First-principles data

When Ti3VC2Si2 in P3m1 is calculated with DFT (PBEsol), the DOS within ~0.2 eV of EF is 0.537 states/eV per atom, the G_Hill is 119.2 GPa, the E_Hill is 295.1 GPa, the second-order elastic constant C11 is 302.9 GPa, the second-order elastic constant C12 is 117.3 GPa and the second-order elastic constant C13 is 126.2 GPa.
We ran HSE12 on the Ni-Au compound Ni2Au in I4/mmm (remark: doubtful: it relaxed to a cell whose proportions differ from the given one's by over 8%) and found that its DOS within ~0.2 eV of EF is 0.364 states/eV per atom, its spin polarisation of the electronic states near the Fermi level is -53.67 % and its maximum atom-resolved spin moment is 1.122 μ_B.